Simulation summary

At the r²SCAN level, a Ga atom (bonded to 4 O; 3.46 Å from the defect) at interstitial H (charge -1; as H on metal; nearest metals Zn at 1.7 Å, In at 1.9 Å, Ga at 2.9 Å, In at 3.1 Å and Ga at 3.5 Å) in a-InGaZnO4 (cooling rate 270 K/ps) (remark: such values missed their lab check; a learned potential made the glass; usually not the lowest form at this charge; includes a lasting rearrangement of the glass) shows a quadrupole interaction constant C_Q of the ⁷¹Ga nucleus of -15.6 MHz and an asymmetry ηQ of the quadrupole coupling tensor of 0.75.

At the LAK on r2SCAN geometries level, a Ga atom (with a share of the trapped electrons; neighbours O at 1.86, 1.93 and 2.11 Å; H at 2.04 Å; nearest metal Ga at 2.44 Å; 1.5 Å from the defect) at an O vacancy holding one H (charge -1; as H on metal; the missing O was bonded to 3 Ga; nearest metals Ga at 1.5 Å, Ga at 1.7 Å, Ga at 2.2 Å, Ga at 2.9 Å and Ga at 3.4 Å) in a-Ga2O3 (remark: such values missed their lab check; a learned potential made the glass; metals trap two of the electrons, and in HSE06 such forms are almost never as stable as charge +1; includes a lasting rearrangement of the glass) shows a quadrupole interaction constant C_Q of the ⁷¹Ga nucleus of -40.5 MHz and an asymmetry ηQ of the quadrupole coupling tensor of 0.56.